{"compound": "Si2H6 adsorbed on Ni/Si-terminated NiSi(111) precovered with 0.6 iPr-dad per nm²", "system": "1.54 nm² cell, iPr-dad: 1,4-diisopropyl-1,4-diazabutadiene", "method": "rev-vdW-DF2", "remark": "an adsorbed state may be short-lived", "net Bader charge on the adsorbate [e]": -0.08, "work function change on adsorption [eV]": 0.03, "highest harmonic wavenumber of the adsorbate [cm-1]": 2129}
{"compound": "Ni2Al3", "space_group": "P-3m1, no. 164", "system": "N interstitial defect, preferred site, N from NH3 with H2 evolution", "method": "RPBE on rescaled r²SCAN geometries", "remark": "not checked against measurements; the lowest interstitial has a host atom off its site, which may take a high barrier to reach; in the undisturbed crystal it would dissolve less, bind to vacancies more strongly and perhaps move faster", "solution energy (without zero-point energy) [eV]": 1.85, "solution energy (with zero-point energy from r2SCAN) [eV]": 1.44}
{"compound": "iridium monosilicide", "space_group": "Pnma, no. 62", "system": "vacancy-assisted Co migration, substitutional on the Si site, paired with a Si vacancy, b < a < c setting", "method": "PBEsol on r²SCAN geometries", "remark": "the same calculation in r2SCAN missed its lab check; an upper bound", "activation energy of diffusion at a fixed vacancy concentration [eV]": 0.44}
{"compound": "4H-silicon carbide", "system": "Sc replacing Si next to a C interstitial, Si(k) site, total magnetization 0 μ_B (q = +1) and 1 μ_B (q = 0)", "method": "HSE06 + one-dimensional multiphonon theory", "remark": "from an extrapolated curve; other routes probably dominate; such values missed their lab check badly, and real capture can be far faster", "direct multiphonon capture cross-section at 300 K (electron capture at charge +1) [cm²]": 6.8e-17, "direct multiphonon capture cross-section at 150 K (electron capture at charge +1) [cm²]": 4.9e-17, "direct multiphonon capture cross-section at 450 K (electron capture at charge +1) [cm²]": 1.3e-16, "direct multiphonon capture coefficient at 300 K (electron capture at charge +1) [cm³/s]": 1.3e-09, "activation energy of the capture cross-section near 300 K (electron capture at charge +1) [eV]": 0.03}
{"compound": "tetragonal germanium dioxide", "system": "Sn interstitial defect, most stable configuration on the diffusion path", "method": "DFT (PBEsol)", "remark": "not checked against measurements", "lowest principal value of the elastic dipole (positive if it expands the crystal) (charge +4, Fermi level at the valence band top) [eV]": 32.8, "middle principal value of the elastic dipole (positive if it expands the crystal) (charge +4, Fermi level at the valence band top) [eV]": 34.1, "highest principal value of the elastic dipole (positive if it expands the crystal) (charge +4, Fermi level at the valence band top) [eV]": 57.0}
{"compound": "a Ga vacancy near the interface of Si3N4 on the polar faces of Al0.25Ga0.75N", "system": "5.8 Å into the Al0.25Ga0.75N from interface 1, the metal face, (0001), of Al0.25Ga0.75N against Si3N4, at a site bonded to 4 N", "method": "TASK", "remark": "one site in one model; a metastable level in HSE06; the defect moves or rebonds away from this site; the same calculation in HSE06 missed its lab check", "transition level above valence band of Al0.25Ga0.75N (+3/+2) [eV]": 0.54, "transition level above valence band of Al0.25Ga0.75N (+2/+1) [eV]": 0.54}
{"compound": "amorphous In-Ga-Zn oxide (In:Ga:Zn = 3:2:1)", "system": "O atom (bonded to 2 In and 2 Ga at 1.84 to 2.26 Å), defect-free, quenched sample 3", "method": "HSE06 on r²SCAN geometries", "remark": "such values missed their lab check; a learned potential made the glass", "quadrupole coupling C_Q of ¹⁷O [MHz]": -2.16}
{"compound": "the reaction OCCHCO* → CHCO* + CO* on Rh(100)", "method": "harmonic transition-state theory on rev-vdW-DF2", "remark": "this method missed its lab check on barriers", "log10 of the forward rate constant in s⁻¹ (200 °C)": 11.4, "log10 of the forward rate constant in s⁻¹ (300 °C)": 11.8, "log10 of the forward rate constant in s⁻¹ (400 °C)": 12.1, "log10 of the backward rate constant in s⁻¹ (300 °C, per site at unit coverages)": 1.5}
{"compound": "amorphous In-Ga-Zn oxide (In:Ga:Zn = 10:1:1)", "system": "O atom (bonded to 4 In at 2.12 to 2.24 Å) (the lower in coupling of 2 such), defect-free, quenched sample 5", "method": "HSE06 on r²SCAN geometries", "remark": "such values missed their lab check; a learned potential made the glass", "quadrupole coupling C_Q of ¹⁷O [MHz]": -1.61}
{"compound": "silicon", "space_group": "Fd-3m, no. 227", "system": "Ga interstitial at the 90° Shockley partial dislocation, Burgers vector 1/6⟨112⟩, line along ⟨110⟩, glide plane (111), core structure: glide set, with the double-period reconstruction, one defect per 15.4 Å of line", "method": "DFT (r2SCAN)", "remark": "this method missed its lab check", "binding energy to the dislocation (positive if they attract, Fermi level 0.07 eV above the valence band) [eV]": 1.21, "binding energy to the dislocation (positive if they attract, Fermi level 0.59 eV above the valence band) [eV]": 1.21}
{"compound": "wurtzite Zn0.67Mg0.33O doped with Ga (4.17% of cation sites), charge-compensated by cation vacancies (2.08% of cation sites)", "system": "fully relaxed, single Zn29Mg16Ga2O48 SQS", "method": "hybrid DFT (HSE06)", "remark": "not checked against measurements", "lattice constant a [Å]": 3.257, "lattice constant c [Å]": 5.176}
{"compound": "(0001) face of beta-Si3N4 carrying 6.0 NH2 sites and 6.0 NH sites per nm²", "system": "band of the N-H stretch of hydrogen-bonded NH2 bonded to Hf and Si (the higher in wavenumber of 2 such; one mode per cell) at the reacting site before the step N-HfCl2(NH2)* + NH3 → N-HfCl(NH2)2* + HCl (earlier: HfCl4 binds at N-H and loses Cl as HCl, then NH3 replaces the grafted group's Cl with NH2, releasing HCl), simulation cell of 1.5 nm²", "method": "r²SCAN+rVV10", "mean length of the stretching bonds [Å]": 1.023, "Cartesian force constant between the bond's two atoms (along the bond) [eV/Å²]": 37.6, "hydrogen-bond length from H to Cl [Å]": 2.29}
{"compound": "In vacancy near the interface of pseudomorphic In0.5Ga0.5As on InP(001)", "system": "2.2 Å into the In0.5Ga0.5As from interface 1, site bonded to 4 As", "method": "hybrid DFT (HSE06)", "remark": "one site in one model; the defect moves or rebonds away from this site; this method missed its lab check", "isotropic Ga-69 hyperfine coupling of the atom with the most spin (charge state 0) [MHz]": 2043.4}
{"compound": "Pt(111) (clean surface)", "system": "ordered monolayer of the phosphonic acid C2H7O3P (R-PO(OH)2 → RPO3H* + ½ H2, R = ethyl), molecular coverage 3.75 nm⁻², 1 per periodic cell", "method": "rev-vdW-DF2", "remark": "not checked against measurements", "reaction energy per molecule (from the uncoated surface and the gas, negative if favourable) [eV]": -0.97, "reaction energy per area (from the uncoated surface and the gas, negative if favourable) [eV/nm²]": -3.6, "work function of the uncoated surface [eV]": 5.98}
{"compound": "wurtzite gallium nitride", "system": "Au interstitial defect, charge 0, spin 1/2, about C1 symmetry, nucleus: N with 3 Ga at 1.92 to 1.95 Å and 1 Au at 2.04 Å, 2.7 Å from the atom with the most spin", "method": "DD-PBE0 on HSE06 geometries", "isotropic ¹⁴N hyperfine coupling a [MHz]": 31.7, "axial ¹⁴N hyperfine coupling b (A∥ = a + 2b) [MHz]": 5.93, "quadrupole coupling eQVzz/h of ¹⁴N [MHz]": 1.50, "net spin on the atom (in its Voronoi cell) [electrons]": 0.116}
{"compound": "reaction HI* → H* + I* on Ir(111) precovered with 3.1 acac per nm²", "system": "1.61 nm² cell, acac: acetylacetonate", "method": "harmonic transition-state theory on RPBE//rev-vdW-DF2", "remark": "the layer has a lower arrangement that the search missed; the barrier may be far too high, as the path may not begin at the reactant's lowest pose; the layer rearranges into a higher form than its reference, and a lower one may exist; the search may have missed a lower arrangement of the layer; the saddle is mainly another motion than the bond's breaking", "log10 of the reaction probability per collision from the gas (300 °C, if the layer doesn't block it)": -18.7}
{"compound": "substitutional F on the O site in amorphous Ga-Zn-O (Ga:Zn = 1:5)", "system": "O site, d(O–Ga) = 1.80, 1.82 Å and d(O–Zn) = 1.96 Å in the pristine structure, EF = E_CBM, chemical potentials from ½F2 and ½O2", "method": "DD-PBE0", "remark": "a learned potential made the glass; not checked against measurements; one site in one model; includes a lasting rearrangement of the glass", "formation energy (charge +1) [eV]": -0.34}
{"compound": "AlP (F-43m) with Te on 1.56% of the P sites (3.8×10²⁰ cm⁻³)", "system": "periodic array of neutral dopants, at the undoped r2SCAN lattice, no spin-orbit coupling", "method": "LAK on r²SCAN geometries", "remark": "the same calculation in HSE06 missed its lab check", "Fermi level above the valence band edge [eV]": 2.583, "optical effective mass of the electrons [m_e]": 0.415, "unscreened plasma energy [eV]": 1.12}
{"compound": "(CH3)2NNH2* → N(CH3)2* + NH2* on CO/Mo(110) (CO precoverage = 10.7 nm⁻²)", "system": "A = 1.12 nm²", "method": "harmonic transition-state theory on optB88-vdW//rev-vdW-DF2", "remark": "the same calculation in rev-vdW-DF2 missed its lab check on clean surfaces' barriers; any barrier to entering the layer is left out; may be too fast, as any rise to the separated fragments isn't counted", "log10 of the reaction probability per collision from the gas (300 °C, if the layer doesn't block it)": -5.2}
{"compound": "wurtzite aluminum nitride", "space_group": "P63mc, no. 186", "system": "Ir replacing Al, net spin moment: 3 μB for charge -1, 2 μB for charge -2", "method": "DFT (r2SCAN)", "remark": "such values missed their lab check", "relaxation energy (charge -1, from the geometry of charge -2) [eV]": 0.98, "Huang Rhys factor (charge -1, from the geometry of charge -2)": 56, "effective phonon energy (charge -1, along the -1/-2 configuration coordinate) [meV]": 14, "relaxation energy (charge -2, from the geometry of charge -1) [eV]": 1.02, "Huang Rhys factor (charge -2, from the geometry of charge -1)": 46, "effective phonon energy (charge -2, along the -1/-2 configuration coordinate) [meV]": 18}
{"compound": "boundary diffusion of Sc in hcp Ru along the (11-22)[1-100] symmetric tilt boundary", "method": "DFT (r2SCAN)", "remark": "this method missed its lab check", "activation energy including any defect formation (along [1-100]) [eV]": 4.18, "activation energy including any defect formation (along [11-2-3]) [eV]": 3.61, "activation energy in the easiest direction minus the bulk's [eV]": -1.20, "activation energy in the easiest direction minus the bulk's, plus the segregation energy [eV]": -1.73}
{"compound": "monoclinic HfO2(010) between TiN(001) electrodes", "system": "Ti atom (bonded to 1 O at 2.04 Å, 1 C at 2.07 Å and 4 N at 2.08 to 2.26 Å; bonded to the added C; in the electrode's outer plane) at C on N's site (in the electrode's outer plane) in a stack", "method": "PBEsol ΔSCF on r²SCAN geometries", "remark": "atoms' shifts narrowly missed their lab check; one small model of the interface; the stack has a lower, rebuilt form", "core-level Ti 2p3/2 binding energy (from the Fermi level, calibrated to one measured line) [eV]": 455.86, "core-level Ti 2p binding-energy shift (relative to the mean line inside the electrode without the defect) [eV]": 0.34, "initial-state part of the Ti 2p shift (relative to the mean line inside the electrode without the defect) [eV]": 0.26, "final-state (screening) part of the Ti 2p shift (relative to the mean line inside the electrode without the defect) [eV]": 0.08}
{"compound": "amorphous Ga-Zn mixed oxide with a molar Ga-to-Zn ratio of 2:1", "system": "O atom (bonded to 2 Ga and 1 Zn; 2.47 Å from the defect) at an O vacancy with two H 3.4 and 5.8 Å away (charge +2; as one H on metal and a hydroxyl; the missing O was bonded to 2 Ga and 1 Zn; the metals nearest to the vacant site are Ga at 1.7 Å, Ga at 2.0 Å, Zn at 2.2 Å, Ga at 3.3 Å and Zn at 3.4 Å)", "method": "HSE06 on r²SCAN geometries", "remark": "such values missed their lab check; a learned potential made the glass; includes a lasting rearrangement of the glass", "quadrupole coupling C_Q of ¹⁷O [MHz]": 3.98}
{"compound": "anatase TiO2 with 4 P for Ti and 1 Ti vacancy in 12 formula units", "system": "lowest arrangement found, stress-free, space group P1, the ideal anatase cell's axes a ≤ b, single domain at 0 K and fixed strain", "method": "r²SCAN+rVV10 with PBEsol's Born charges and ε∞", "remark": "this method missed its lab check; the anatase cell is partly reconstructed", "mean static permittivity": 20.7, "static permittivity along a": 19.7, "static permittivity along b": 26.6, "static permittivity along c": 15.7}